Calculated properties

The reaction O-H* + RuCp2 → O-Ru(C5H5)* + CpH (RuCp2 = bis(cyclopentadienyl)ruthenium) at a full inhibitor layer of bis(dimethylamino)dimethylsilane (bound by SiMe2(NMe2)2 + H* → SiC4H12N* + C2H7N; 2.1 per nm²), less one molecule per cell, on amorphous SiO2 with 4.1 OH per nm² (1.45 nm² cell, gas at 10 Pa) was studied in transition-state theory on HSE06-D3(BJ)//r2SCAN+rVV10 (remark: not checked against measurements; one patch of a glass that a learned potential made; the reference layer relaxed to a lower form; the slab has a lower form; with estimated vibrations), where its log10 of the net turnover frequency in s⁻¹ at 150 °C, neglecting competing reactions equals -22.1, its log10 of the net turnover frequency in s⁻¹ at 250 °C, neglecting competing reactions equals -18.1 and its log10 of the net turnover frequency in s⁻¹ at 350 °C, neglecting competing reactions equals -15.3.